| crystal | symmetry | case | functional | result |
|---|---|---|---|---|
| manganese phosphorus trisulfide | C2/m, #12 | +0.75% uniaxial strain along [010] | rev-vdW-DF2 | average electron effective mass 1.83 m₀ |
| Ti3ZrO8 | C222, #21 | +3% uniaxial strain along [001] | GGA-PBEsol | atomic volume 12.1 Å³ per atom |